Computed values

- rhombohedral RuCo2Si4 [R-3m, no. 166]: GFN1-xTB (tight binding) (remark: without LO-TO splitting) highest zone-center phonon frequency 409 cm-1
- tetragonal HfMn2Cu [P4/mmm, no. 123]: GGA-PBEsol (remark: without LO-TO splitting) highest zone-center phonon frequency 217 cm-1